With r²SCAN, we obtain for YAgAl (P-62m) a near-Fermi-level density of states (DOS, window half-width ≈ 0.2 eV) of 0.553 states/eV per atom. With DFT-LDA, we obtain for LuNi2Si2 (I4/mmm) (+2% uniaxial strain along [100]) a near-Fermi-level density of states (DOS, window half-width ≈ 0.2 eV) of 0.581 states/eV per atom. With r²SCAN, we obtain for YZr<sub>2</sub>Au (P4mm) a near-Fermi-level density of states (DOS, window half-width ≈ 0.2 eV) of 1.060 states/eV per atom, a mean Fermi speed of 2.280 10⁵ m/s, an intraband plasma frequency ω<sub>p</sub> (isotropic average) of 3.069 eV, an in-plane Drude plasma frequency of 3.426 eV, an intraband plasma frequency ω<sub>p</sub> (E ∥ c) of 2.187 eV and a ρ<sub>0λ</sub> averaged over transport directions of 15.76 10⁻¹⁶ Ω m². Calculations on CdO (Fm-3m) (-2.4% uniaxial strain along [001]) with GGA-PBEsol yield a near-Fermi-level density of states (DOS, window half-width ≈ 0.2 eV) of 0.168 states/eV per atom, a mean Fermi speed of 2.350 10⁵ m/s, a strain energy of 3.481 meV per atom and a stress along the uniaxial loading direction (positive for tension) of -3.683 GPa. Calculations on W<sub>2</sub>VSi<sub>6</sub> (Fmmm) with r²SCAN+SOC yield a near-Fermi-level density of states (DOS, window half-width ≈ 0.2 eV) of 0.296 states/eV per atom. Calculations on In<sub>3</sub>O<sub>4</sub>I (P4/mmm) (in the Bi<sub>3</sub>O<sub>4</sub>I lattice) with HSE yield a near-Fermi-level density of states (DOS, window half-width ≈ 0.2 eV) of 0.085 states/eV per atom. With DFT-LDA, we obtain for Mg<sub>2</sub>Rh<sub>3</sub>In (Cmmm) a near-Fermi-level density of states (DOS, window half-width ≈ 0.2 eV) of 0.408 states/eV per atom. Calculations on ZrTaNb2N4 (P4mm) with r²SCAN+SOC yield a near-Fermi-level density of states (DOS, window half-width ≈ 0.2 eV) of 0.414 states/eV per atom. Calculations on Au3Cu (Pm-3m) (-4.5% uniaxial strain along [111]) with r²SCAN+D3(BJ) (remark: doubtful) yield a near-Fermi-level density of states (DOS, window half-width ≈ 0.2 eV) of 0.278 states/eV per atom, a mean Fermi speed of 9.768 10⁵ m/s and a strain energy of 12.88 meV per atom. Calculations on AuGaSe2 (R-3m) (on the lattice of AuAlSe2) with GGA-PBEsol yield a near-Fermi-level density of states (DOS, window half-width ≈ 0.2 eV) of 0.064 states/eV per atom. With HSE, we obtain for D022 TaAl<sub>3</sub> (I4/mmm) (ε<sub>biax</sub> = -1.5% in the (100) plane) a near-Fermi-level density of states (DOS, window half-width ≈ 0.2 eV) of 0.102 states/eV per atom, a strain energy of 6.924 meV per atom and a mean biaxial stress (tension positive) of -4.888 GPa. Calculations on Ta<sub>2</sub>ZnC (R-3m) with TM yield a near-Fermi-level density of states (DOS, window half-width ≈ 0.2 eV) of 0.285 states/eV per atom and a mean Fermi speed of 3.712 10⁵ m/s. With OFR2, we obtain for RuNa2Cl6 (R-3) (constrained to the Na2RuBr6 lattice) a near-Fermi-level density of states (DOS, window half-width ≈ 0.2 eV) of 0.782 states/eV per atom, a spin polarization ratio near the Fermi energy of -100 % and a max. atomic spin moment m<sub>s</sub> of 1.459 Bohr magnetons. With HSEsol, we obtain for RuRh<sub>4</sub>Ga<sub>5</sub> (P4/mmm) a near-Fermi-level density of states (DOS, window half-width ≈ 0.2 eV) of 0.181 states/eV per atom. Calculations on NbPt (P4/mmm) with HSE yield a near-Fermi-level density of states (DOS, window half-width ≈ 0.2 eV) of 0.427 states/eV per atom, a mean Fermi speed of 7.562 10⁵ m/s, a Hill shear modulus of 135.3 GPa, a modulus of elasticity (Hill average) of 345.1 GPa, a C11 of 504.3 GPa and a C12 of 83.14 GPa. Calculations on YbHgSn (P6<sub>3</sub>mc) with GGA-PBEsol (remark: doubtful: two programs disagree under PBEsol) yield a near-Fermi-level density of states (DOS, window half-width ≈ 0.2 eV) of 1.109 states/eV per atom. Calculations on ScPt2Al3 (P6/mmm) (on the lattice of YPt2Al3) with r²SCAN yield a near-Fermi-level density of states (DOS, window half-width ≈ 0.2 eV) of 0.426 states/eV per atom, an intraband plasma frequency ω<sub>p</sub> (isotropic average) of 4.941 eV, an in-plane Drude plasma frequency of 4.599 eV, an intraband plasma frequency ω<sub>p</sub> (E ∥ c) of 5.563 eV, a ρ<sub>0λ</sub> averaged over transport directions of 13.90 10⁻¹⁶ Ω m² and a ρλ perpendicular to the c-axis of 13.78 10⁻¹⁶ Ω m². With r²SCAN, we obtain for TiAl<sub>3</sub> (P4/mmm) a near-Fermi-level density of states (DOS, window half-width ≈ 0.2 eV) of 0.708 states/eV per atom, a mean Fermi speed of 4.108 10⁵ m/s, an intraband plasma frequency ω<sub>p</sub> (isotropic average) of 5.265 eV, an in-plane Drude plasma frequency of 5.183 eV, an intraband plasma frequency ω<sub>p</sub> (E ∥ c) of 5.426 eV and a ρ<sub>0λ</sub> averaged over transport directions of 9.592 10⁻¹⁶ Ω m². With GGA-PBEsol, we obtain for TaTi<sub>2</sub>Ru<sub>3</sub> (P4/mmm) a near-Fermi-level density of states (DOS, window half-width ≈ 0.2 eV) of 0.614 states/eV per atom. Calculations on AlPd<sub>2</sub>Ga (Cmcm) with LDA (VWN) yield a near-Fermi-level density of states (DOS, window half-width ≈ 0.2 eV) of 0.347 states/eV per atom. With HSE, we obtain for WRh2Al3 (P4/mmm) a near-Fermi-level density of states (DOS, window half-width ≈ 0.2 eV) of 0.413 states/eV per atom. With r²SCAN+SOC, we obtain for Mo2PdSi3 (Amm2) a near-Fermi-level density of states (DOS, window half-width ≈ 0.2 eV) of 0.700 states/eV per atom. Calculations on VAu4 (I4/mmm) with HSE yield a near-Fermi-level density of states (DOS, window half-width ≈ 0.2 eV) of 0.440 states/eV per atom. Calculations on Sr<sub>2</sub>PdAuN (P4/mmm) (in the Sr<sub>2</sub>PdCuN lattice) with HSE12 yield a near-Fermi-level density of states (DOS, window half-width ≈ 0.2 eV) of 0.142 states/eV per atom.